Simulation summary

## CsFePO₄ (P2₁, No. 4)
r²SCAN+U results
per-atom electron population of the occupied Cs(5p) states: 6.0
occupied Cs 5p band centre relative to the VBM: -8.06 eV
per-atom electron population of the occupied Fe(3d) states: 6.2
occupied Fe 3d band centre relative to the VBM: -3.43 eV
per-atom electron population of the occupied P(3p) states: 1.1
occupied P 3p band centre relative to the VBM: -6.59 eV

## HfNi₁₁P (C2/m, No. 12)
r2SCAN meta-GGA results
saturation magnetization: 0.29 T
spin polarization at EF: -55 %